Ba2GaZn3 (Cm) | r2SCAN | volume per atom: 28.2 A^3/atom